{"formula": "tetragonal WSi2", "sg": "I4/mmm", "case": "(001) surface, 15.7 Å film", "xc": "DFT (PBEsol)", "surface energy σ [J m-2]": 2.81}
{"formula": "SnPdAuIn", "sg": "P3m1, #156", "case": "(11-20) surface, 6.3 Å film", "xc": "r2SCAN meta-GGA", "remark": "doubtful: it includes the strain energy of another functional's geometry", "surface energy σ [J m-2]": 0.87}
{"formula": "ordered In₀.₅Ga₀.₅Sb", "sg": "P3m1, #156", "xc": "DFT (PBEsol)", "bulk modulus [GPa]": 46}
{"formula": "CrLiCsO₄", "sg": "F-43m, #216", "case": "(110) surface, 11.6 Å film", "xc": "PBE0", "remark": "doubtful", "electron affinity [eV]": 3.09}
{"formula": "Al₃Ag", "sg": "C2/m, #12", "case": "(100) surface, 14.3 Å film", "xc": "DFT (PBEsol)", "calculated bandgap [eV]": 0.00}
{"formula": "cinnabar-type HgTe", "case": "(10-10) surface, 10.4 Å film", "xc": "PET-OMAD-S (machine-learned potential)", "surface energy σ [J m-2]": 0.25}
{"formula": "Ba3TaTi2O9", "sg": "P4/mmm", "xc": "DFT (PBE)", "DOS within ~0.4 eV of EF [states/eV per atom]": 0.195}
{"formula": "ordered W₀.₅Mo₀.₅Si₂", "sg": "Cmmm, #65", "xc": "r2SCAN meta-GGA", "DOS within ~0.4 eV of EF [states/eV per atom]": 0.096}